Calculated properties

Li2Pt in P6/mmm, (11-20) surface, 10.4 Å film by PBEsol -> γ_surf 1.00 J/m2
CaF2-type CoSi2(111) surface, 9.2 Å film by LDA -> density of states within about 0.2 eV of the Fermi energy 0.697 states/eV per atom
C40 TaSi2(0001) surface, 6.6 Å film by PBEsol -> mean nearest-neighbor separation 2.591 angstrom, vertical distance between the film's topmost and bottommost nuclei 4.519 angstrom, shortest interatomic distance 2.541 angstrom
AlGaAs2(010) surface in No. 8, 10.1 Å film by PBEsol -> E_vac − E_CBM 4.47 eV
TiHfSi2(010) surface in No. 11, 5.5 Å film by SevenNet-l3i5 (machine-learned potential) -> γ_surf 1.90 J/m2
Ga2In4Se5S in No. 8, two-dimensional structure, 2 layers by PBE+D3(BJ) (remark: doubtful) -> E_vac − E_CBM 4.49 eV
Sb2S3 in No. 164, two-dimensional structure, 1 layer by rev-vdW-DF2 -> E_vac − E_CBM 5.28 eV
SbTe2 in No. 164, point defect Sb_{Te}^{×}, 27-atom cell by PBEsol -> density of states within about 0.4 eV of the Fermi energy 0.539 states/eV per atom
Fe4Mn3(0001) surface in No. 166, 5.6 Å film by r2SCAN (remark: doubtful) -> work function 3.82 eV
GeBi2Te4, sheet, under +1% of biaxial strain in its plane by PBEsol (remark: doubtful) -> E_vac − E_CBM 4.99 eV
Y2TaNbO8 in C2, neutral Nb vacancy, 48-atom cell by PBE -> total spin moment ms of the cell 5 Bohr magnetons, largest local magnetic moment (spin contribution) 1.194 Bohr magnetons
InYN2(110) surface in No. 123, 9.6 Å film by PBE -> mean nearest-neighbor separation 2.338 angstrom, vertical distance between the film's topmost and bottommost nuclei 7.227 angstrom, shortest interatomic distance 2.303 angstrom
layered α-AlLiO2, point defect Pb_{Al}, under +1% of biaxial strain in the (0001) plane ({111} on the underlying cubic axes), 1 in 13 by vdW-DF-C09 (remark: doubtful: it includes the strain energy of another functional's geometry) -> substitutional energy 9.56 eV
GaIn3P4 in No. 8, point defect V_{In}^{×} (site 1 of 3), 32-atom cell, from the pure elements by r2SCAN -> ΔEf 4.38 eV
Ti3HfO8 in No. 121 by PET-OMat-S+D3(BJ) (machine-learned potential) (remark: doubtful: the cell and its end members may not have kept one structure) -> mixing energy relative to HfO2 and TiO2 in the P42/nmc structure -7.181 meV/atom
In3Sc3Y2N8 in No. 35 by PET-OMAD-S (machine-learned potential) -> E_form -1.15 eV per atom
CoTiZrSi2(100) surface in No. 119, 7.6 Å film by r2SCAN -> density of states within about 0.2 eV of the Fermi energy 0.555 states/eV per atom, spin polarization around the Fermi energy -3.18 %, largest local magnetic moment (spin contribution) 0.648 Bohr magnetons
Sn3Ge2 in Cm by r2SCAN -> theoretical HOMO-LUMO gap 0.166 eV
CuSnO2, two-dimensional structure by PBE -> work function 5.15 eV
Janus SnSSe, two-dimensional structure, 3 layers by HSE06 (remark: doubtful) -> E_vac − E_CBM 4.88 eV
Zn2NCl in No. 160 by PET-OMAD-S+D3(BJ) (machine-learned potential) -> lowest optical-branch frequency at the BZ center (negative for an imaginary mode) 54.87 cm^-1
FeCo, (110)-oriented slab, about 12 Å thick by PBE -> a 2.845 angstrom, cell parameter along the b axis 4.024 angstrom, mean nearest-neighbor separation 2.429 angstrom, thickness excluding van der Waals radii 10.11 angstrom
TaSi3C4 in No. 156 by PBEsol -> density of states within about 0.4 eV of the Fermi energy 0.286 states/eV per atom
Se in No. 152, point defect I_{Se}, under -1% of biaxial strain in the (0001) plane, 1 in 27 by r2SCAN (remark: doubtful: it includes the strain energy of another functional's geometry) -> substitutional energy 0.67 eV
ZnAgMg2 in No. 225 by PBE -> density of states within about 0.4 eV of the Fermi energy 0.282 states/eV per atom
SnGeSe4, two-dimensional structure by PW91 -> theoretical band-gap energy 0.25 eV
LiAsF6 in No. 148, point defect Si_{As}, 1 in 4 by WC -> total spin moment ms of the cell 1 Bohr magnetons, largest local magnetic moment (spin contribution) 0.156 Bohr magnetons
Ru2VTa(110) surface in No. 123, 4.1 Å film by PBEsol -> density of states within about 0.2 eV of the Fermi energy 1.265 states/eV per atom
PdCoFe2(110) surface in No. 123, 5.7 Å film by PBEsol -> γ_surf 2.35 J/m2
Sb2SeTe2 in No. 160, two-dimensional structure, 3 layers by HSE06 (remark: doubtful) -> ionization potential (IP) 5.49 eV
cubic Laves phase V2Zr, point defect Zr_{V}^{×}, 24-atom cell, V-rich by AM05 (remark: doubtful: it includes the strain energy of another functional's geometry) -> ΔEf 0.15 eV
WTa3C4 in No. 221 by r2SCAN -> cell volume per atom 10.9 A^3/atom